Ag3AsS4 (#218) by DFT-r2SCAN -> band center ε_3p − E_VBM of occupied S states -3.60 eV
GaTe (#12) by r2SCAN+rVV10 -> band center ε_5p − E_VBM of occupied Te states -3.04 eV
Na2HgGe2S6 (Cc) by DFT-r2SCAN -> band center ε_3p − E_VBM of occupied S states -2.04 eV
YAgMgTe3 (#11) by r2SCAN+rVV10 -> band center ε_5p − E_VBM of occupied Te states -2.43 eV
K2AgYBr6 (#14) by r2SCAN+rVV10 -> band center ε_4p − E_VBM of occupied Br states -1.82 eV
Bi4CdSe7 (#164) by r2SCAN+rVV10 -> band center ε_4p − E_VBM of occupied Se states -2.46 eV
CsLi3Pb4Cl12 (Im-3) by r2SCAN+rVV10 -> band center ε_3p − E_VBM of occupied Cl states -2.47 eV
CsCeCuS3 (#63) by r2SCAN+rVV10 -> band center ε_3d − E_VBM of occupied Cu states -1.81 eV, sulfur 3p occupation number per atom 4.7, band center ε_3p − E_VBM of occupied S states -2.36 eV
La3AgSnS7 (#173) by DFT-r2SCAN -> band center ε_5s − E_VBM of occupied Sn states -8.29 eV, tin 5p occupation number per atom 2.0, sulfur 3p occupation number per atom 4.7, band center ε_3p − E_VBM of occupied S states -2.03 eV
CsIn2Br4 (#5) by r2SCAN+rVV10 -> band center ε_4p − E_VBM of occupied Br states -2.63 eV
MnTeCl6 (C2/m) by r2SCAN+U+rVV10 -> band center ε_3p − E_VBM of occupied Cl states -2.13 eV
AlTeBr (#12) by r2SCAN+rVV10 -> band center ε_4p − E_VBM of occupied Br states -2.04 eV
Rb6PbCl8 (#148) by r2SCAN+rVV10 -> band center ε_3p − E_VBM of occupied Cl states -1.17 eV
KAgZrSeS2 (#11) by DFT-r2SCAN -> band center ε_4p − E_VBM of occupied Se states -2.59 eV, sulfur 3p occupation number per atom 4.8, band center ε_3p − E_VBM of occupied S states -3.19 eV
ZnGa2Te4 (#111) by r2SCAN+rVV10 -> band center ε_5s − E_VBM of occupied Te states -10.95 eV, tellurium 5p occupation number per atom 4.4, band center ε_5p − E_VBM of occupied Te states -2.41 eV
K2LiPuBr6 (#14) by r2SCAN+U -> band center ε_4p − E_VBM of occupied Br states -1.95 eV
FeGa2Cl6 (#15) by r2SCAN+U+rVV10 -> band center ε_3p − E_VBM of occupied Cl states -3.16 eV
BaYCuSeS2 (#63) by DFT-r2SCAN -> band center ε_4p − E_VBM of occupied Se states -2.96 eV, sulfur 3p occupation number per atom 5.0, band center ε_3p − E_VBM of occupied S states -2.75 eV
ZnGaPS (#160) by DFT-r2SCAN -> band center ε_3p − E_VBM of occupied P states -2.61 eV, sulfur 3p occupation number per atom 5.0, band center ε_3p − E_VBM of occupied S states -3.32 eV
Ba2GeTe4 (#40) by r2SCAN+rVV10 -> band center ε_5s − E_VBM of occupied Te states -10.07 eV, tellurium 5p occupation number per atom 4.8, band center ε_5p − E_VBM of occupied Te states -1.48 eV
Na4Ca2SnAs4 (#9) by r2SCAN+rVV10 -> band center ε_4p − E_VBM of occupied As states -1.57 eV
PbHgBr4 (C2/m) by r2SCAN+rVV10 -> band center ε_4p − E_VBM of occupied Br states -1.79 eV
Rb3Sb2Br9 (P21/c) by r2SCAN+rVV10 -> band center ε_4p − E_VBM of occupied Br states -2.25 eV
Rb2MnZrSe4 (Fddd) by r2SCAN+rVV10 -> band center ε_4p − E_VBM of occupied Se states -1.81 eV